DFT results

RhRuHfMg [No. 216]; DFT (r2SCAN); number of electrons in occupied 5d states per Hf atom: 2.9; centroid of the occupied Hf 5d PDOS (E_F = 0): -2.57 eV; number of electrons in occupied 4d states per Ru atom: 7.7; centroid of the occupied Ru 4d PDOS (E_F = 0): -1.76 eV; number of electrons in occupied 4d states per Rh atom: 8.5; centroid of the occupied Rh 4d PDOS (E_F = 0): -2.57 eV
Bi2Co2TiHf [No. 6]; DFT (r2SCAN); number of electrons in occupied 6s states per Bi atom: 1.6; centroid of the occupied Bi 6s PDOS (E_VBM = 0): -11.48 eV; number of electrons in occupied 6p states per Bi atom: 3.7; centroid of the occupied Bi 6p PDOS (E_VBM = 0): -3.40 eV
ULi3N3 [No. 221]; DFT (r2SCAN); number of electrons in occupied 6d states per U atom: 2.2; centroid of the occupied U 6d PDOS (E_VBM = 0): -3.56 eV; number of electrons in occupied 5f states per U atom: 2.7; centroid of the occupied U 5f PDOS (E_VBM = 0): -1.76 eV; number of electrons in occupied 2p states per N atom: 4.0; centroid of the occupied N 2p PDOS (E_VBM = 0): -2.36 eV
Ir2NiMg [No. 12]; DFT (r2SCAN); number of electrons in occupied 3d states per Ni atom: 8.8; centroid of the occupied Ni 3d PDOS (E_F = 0): -1.99 eV; number of electrons in occupied 5d states per Ir atom: 8.1; centroid of the occupied Ir 5d PDOS (E_F = 0): -3.18 eV
Nb3AsP6O24 [No. 146]; DFT (r2SCAN); number of electrons in occupied 4d states per Nb atom: 2.5; centroid of the occupied Nb 4d PDOS (E_VBM = 0): -5.71 eV; number of electrons in occupied 4s states per As atom: 1.8; centroid of the occupied As 4s PDOS (E_VBM = 0): -7.08 eV; number of electrons in occupied 4p states per As atom: 1.4; centroid of the occupied As 4p PDOS (E_VBM = 0): -6.19 eV
PbAg2F6 [No. 2]; r²SCAN+rVV10; number of electrons in occupied 2p states per F atom: 5.6; centroid of the occupied F 2p PDOS (E_VBM = 0): -3.29 eV
RuMoNb3 [No. 63]; DFT (r2SCAN); number of electrons in occupied 4d states per Nb atom: 4.1; centroid of the occupied Nb 4d PDOS (E_F = 0): -2.61 eV; number of electrons in occupied 4d states per Mo atom: 5.3; centroid of the occupied Mo 4d PDOS (E_F = 0): -2.39 eV; number of electrons in occupied 4d states per Ru atom: 7.2; centroid of the occupied Ru 4d PDOS (E_F = 0): -3.22 eV
Bi7O5F11 [No. 5]; DFT (r2SCAN); number of electrons in occupied 2p states per F atom: 5.6; centroid of the occupied F 2p PDOS (E_VBM = 0): -2.92 eV
CoSb2S2O4F12 [No. 2]; r²SCAN+U+rVV10; number of electrons in occupied 3d states per Co atom: 7.1; centroid of the occupied Co 3d PDOS (E_VBM = 0): -2.03 eV; number of electrons in occupied 5s states per Sb atom: 0.6; centroid of the occupied Sb 5s PDOS (E_VBM = 0): -8.52 eV; number of electrons in occupied 5p states per Sb atom: 0.8; centroid of the occupied Sb 5p PDOS (E_VBM = 0): -5.20 eV
Pd2NbGe3 [No. 26]; DFT (r2SCAN); number of electrons in occupied 4p states per Ge atom: 2.6; centroid of the occupied Ge 4p PDOS (E_F = 0): -3.29 eV
Na2MnPO4F [No. 14]; r²SCAN+U; number of electrons in occupied 3d states per Mn atom: 5.2; centroid of the occupied Mn 3d PDOS (E_VBM = 0): -1.98 eV; number of electrons in occupied 3p states per P atom: 1.1; centroid of the occupied P 3p PDOS (E_VBM = 0): -5.90 eV; number of electrons in occupied 2p states per O atom: 5.1; centroid of the occupied O 2p PDOS (E_VBM = 0): -3.66 eV
GaAu6Ge [No. 2]; DFT (r2SCAN); number of electrons in occupied 5d states per Au atom: 9.7; centroid of the occupied Au 5d PDOS (E_F = 0): -4.54 eV; number of electrons in occupied 4s states per Ga atom: 1.4; centroid of the occupied Ga 4s PDOS (E_F = 0): -6.42 eV; number of electrons in occupied 4p states per Ga atom: 2.3; centroid of the occupied Ga 4p PDOS (E_F = 0): -4.37 eV
Sn2CoTb [No. 2]; DFT (r2SCAN); number of electrons in occupied 5p states per Sn atom: 2.8; centroid of the occupied Sn 5p PDOS (E_F = 0): -3.08 eV
TmH3 [P-3c1]; DFT (r2SCAN); number of electrons in occupied 5d states per Tm atom: 2.0; centroid of the occupied Tm 5d PDOS (E_F = 0): -4.03 eV; number of electrons in occupied 1s states per H atom: 1.2; centroid of the occupied H 1s PDOS (E_F = 0): -4.37 eV
Ga6Ag5Ca3 [No. 71]; DFT (r2SCAN); number of electrons in occupied 4d states per Ag atom: 9.8; centroid of the occupied Ag 4d PDOS (E_F = 0): -5.31 eV; number of electrons in occupied 4s states per Ga atom: 1.3; centroid of the occupied Ga 4s PDOS (E_F = 0): -6.36 eV; number of electrons in occupied 4p states per Ga atom: 2.5; centroid of the occupied Ga 4p PDOS (E_F = 0): -3.09 eV
YMg3Zn8 [R3m]; DFT (r2SCAN); number of electrons in occupied 4d states per Y atom: 3.1; centroid of the occupied Y 4d PDOS (E_F = 0): -2.21 eV; number of electrons in occupied 3d states per Zn atom: 10; centroid of the occupied Zn 3d PDOS (E_F = 0): -7.82 eV